Simulation summary

amorphous Al2O3 with 7.2 OH/nm², bis(cyclopentadienyl)cobalt adsorbed, 1.11 nm² surface unit cell by r²SCAN+rVV10 (remark: one patch of a glass that a learned potential made; the slab has a lower form) → shortest distance from the molecule's H to the surface's Al 3.01 Å, net molecular charge in the adsorbed state (Bader partitioning) 0.02 e
near-interfacial V_O defect containing 2 added H atoms, a-Al2O3 on a-InGaZnO4, depth in a-InGaZnO4 = 0.2 Å, relative to interface 1 by DFT-HSE06 (remark: one site in one model; the passivant doesn't stay bonded at the defect; its depth differs with its charge) → total spin moment in charge state +4 0.00 μ_B
gaseous ScF2⁺, singlet, cation of: scandium difluoride by ωB97X-D3(BJ) → Hirshfeld charge q(Sc) 1.44 e, Hirshfeld charge on each F atom -0.22 e
CHCHCHCHCHCH* → CHCHCHCHCHC* + H* on Rh(111) by RPBE//rev-vdW-DF2 → energy barrier for the surface reaction from the adsorbed initial state 0.48 eV
bare monoclinic HfO2(-111), Hf atom (bonded to 4 Cl, and to 2 O of the surface) of intact adsorbed HfCl4, coverage 0.76 per nm² by PBEsol ΔSCF on r²SCAN+rVV10 geometries (remark: not checked against measurements; partly dissociated, with a bond stretched by over 18%; less sure for a transition metal in a compound) → Hf 4f7/2 BE shift from Hf with 4 bonded Cl neighbors in HfCl4 vapor -1.98 eV
the reaction AlH3Cl* + Cu* → AlH2Cl* + CuH* on Cu(111) by rev-vdW-DF2 (remark: this method puts whole depositions too far uphill) → ΔE_rxn (species adsorbed separately) 0.16 eV
free pair of neutral argon and platinum atoms, energetically most favorable electronic state identified by scalar-relativistic r²SCAN → HOMO level at 1.3 Å separation -5.85 eV, HOMO level at 1.4 Å separation -5.81 eV, HOMO level at 1.5 Å separation -5.82 eV, HOMO level at 1.6 Å separation -5.82 eV, HOMO level at 1.8 Å separation -5.47 eV, HOMO level at 2 Å separation -4.97 eV
an extra Ga atom in amorphous SiOₓ with x = 1.5, charge +3, Fermi level at mid-gap, mean over cells' lowest sites by DFT-r2SCAN (remark: not checked against measurements; the glass is a bond-switching model) → formation energy with μ_Ga = E(bulk Ga) 6.92 eV, solution energy relative to a free Ga atom 4.08 eV
4H-carborundum, Mo_{C}, 4H, C(h) site, q = +2, Mo off-site in an interstitial-vacancy-like geometry, no phonon-carrier scattering, n_def = 1e20 cm⁻³, isotropic average by HSE06 (partly with r²SCAN force constants) + T-matrix and Boltzmann transport (remark: the same calculation in r2SCAN missed its lab check on dopants that give free carriers; from a small supercell, whose images affect the defect strongly) → κL (300 K, defect mass perturbation only) 182 W/m-K
gaseous MgF(OH), name: fluoro(hydroxo)magnesium by binary-encounter-Bethe (BEB) theory on Hartree-Fock orbitals with an ωB97M-V threshold (remark: not checked against measurements) → σ_max (total electron-impact ionization) 5.27 Å², energy of the electron-impact ionisation cross-section maximum 90 eV
*AlHCl2 → *AlCl2 + *H on the Al/Co-terminated CoAl(110) facet by harmonic transition-state theory on rev-vdW-DF2 (remark: this method missed its lab check on barriers) → log10 of the reverse reaction rate per site in s⁻¹ at unit coverages and 300 °C 11.8, log10 of the probability of reaction per surface impingement from the gas at 300 °C 0.0
Si0.5Ge0.5(100) with OH and H coadsorbed at the Si and Ge sites, respectively, of every dimer, on alternate sides of the row, C atom (in C3H9Si; bonded to 3 H and Si; one of 3 alike) of the adsorbed product of the step O-H* + SiMe3(NMe2) → O-SiMe3* + HNMe2, θ = 0.82 nm⁻² by r²SCAN on r²SCAN+rVV10 geometries (remark: one random arrangement of the alloy; the product may have lower forms) → Q_Bader of C (ground state) -0.71 e, atoms-in-molecules (AIM) charge on C with the core vacancy present and its charge counted -1.41 e, change in adsorbate Bader electron population from the ground state to the core-hole state (overestimates electron transfer) 0.12, spread of initial-state C 1s binding-energy shifts over like sites (maximum minus minimum) 0.26 eV
the reaction SiFCH3* → SiCH3* + F* on Mo(110) by harmonic transition-state theory on RPBE//rev-vdW-DF2 → decadic logarithm of the forward rate coefficient in s⁻¹ at 200 °C 11.8, decadic logarithm of the forward rate coefficient in s⁻¹ at 300 °C 12.0, decadic logarithm of the forward rate coefficient in s⁻¹ at 400 °C 12.1, log10 of the reverse reaction rate per site in s⁻¹ at unit coverages and 300 °C 6.6
the reaction Ni(cyclo[C(CHCH3)CHCHCHCH])* → Ni* + cyclo[C(CHCH3)CHCHCHCH]* on Ni/Si-terminated NiSi(111) by rev-vdW-DF2 (remark: this method missed its lab check; the saddle has no imaginary mode on a rigid slab; the surface itself rearranges; the saddle is mainly another motion than the bond's breaking) → energy barrier for the surface reaction from the adsorbed initial state 1.00 eV
monoclinic (P21/c) Hf0.5Zr0.5O2 with Ce on 12.5% of the cation sites, clamped to the polar phase's (001) plane at 0% biaxial strain, in its own lowest orientation, one quasi-random Hf14Zr14Ce4O64 cell by DFT-r2SCAN (remark: not checked against measurements) → short lattice constant of the pseudocubic cell 5.105 Å, median of the three pseudocubic lattice parameters 5.305 Å, longest pseudocubic axis 5.347 Å
nickel monoaluminide (NiAl) (Pm-3m, No. 221), vacancy-assisted Cu migration, on the Ni sublattice, in a pair with one Ni vacancy by RPBE on r²SCAN geometries (remark: the same calculation in r2SCAN missed its lab check; an upper bound) → Q at fixed vacancy concentration 2.42 eV